{"formula": "the reaction Ni(CO)4(g) + Al(CH3)3(g) → NiAl(s) + 3/2 C2H6(g) + 4 CO(g)", "xc": "RPBE//rev-vdW-DF2", "remark": "this method missed its lab check, putting depositions too far uphill", "reaction energy (electronic) [eV]": 0.51, "ΔG_rxn (200 °C, each gas at 1 bar) [eV]": -1.47, "ΔG_rxn (300 °C, each gas at 1 bar) [eV]": -1.87, "ΔG_rxn (400 °C, each gas at 1 bar) [eV]": -2.26}
{"formula": "reaction Rh(hfac)(CO)2(g) + 2 CH3CH2OH(g) → Rh(s) + 2 CH2CO(g) + 3/2 C2H2(g) + 4 CO(g) + 6 HF(g)", "case": "hfac: hexafluoroacetylacetonate", "xc": "RPBE//rev-vdW-DF2", "remark": "this method missed its lab check, putting depositions too far uphill", "reaction energy (electronic) [eV]": 6.18, "ΔG_rxn (200 °C, each gas at 1 bar) [eV]": -2.44, "ΔG_rxn (300 °C, each gas at 1 bar) [eV]": -4.05, "ΔG_rxn (400 °C, each gas at 1 bar) [eV]": -5.65}